rev-vdW-DF2 predicts that the band of the bend of OH bonded to Hf and Zn (the higher in wavenumber of 2 such; one mode per cell) at the reacting site after the step O-H* + ZnEt2 → O-ZnEt* + C2H6 on hydroxylated (-111) surface of monoclinic HfO2 with 2.3 terminal OH/nm² and 2.3 bridging OH/nm² (1.3 nm² cell) (remark: such values missed their lab check in r2SCAN+rVV10; the product may have lower forms) has a harm. freq. of 846 cm⁻¹.
r2SCAN+rVV10 gives the band of the wag of SiH2 bonded to Ge and Si (one mode per cell) at the reacting site after the step Si2H6(g) → Si2H5* + H* (at neighbouring atoms of two dimers in one row (bare Si and bare Ge)) on clean (2 × 1) Si(001) surface (2.4 nm² cell) (remark: the product may have lower forms) a harm. freq. of 673 cm⁻¹ and a vibrational wavenumber in the harmonic approximation with hydrogen exchanged for deuterium of 516 cm⁻¹.
PBEsol at r2SCAN's lattice predicts that B on Si's site next to interstitial Na in α-quartz SiO2 [P3221] (charge +1, C1 symmetry, local vibrational mode: the 2nd highest of 4) (remark: its lab check passed, but had no case like this; may lie within the host's longitudinal optical band) has a harm. freq. of 1265 cm⁻¹.
RPBE at r2SCAN's lattice gives C at the Si position paired with Ti at the Si position (CSi–TiSi) in beta-N4Si3 (charge -2, C1 symmetry, local vibrational mode: the 2nd highest of 2 found about its light atoms, in a phonon gap) (remark: its lab check passed, but had no case like this; the ground state's spin is unsure; the defect has a further local mode, which wasn't calculated; further local modes may be missing; may lie within the host's longitudinal optical band) a harm. freq. of 764 cm⁻¹.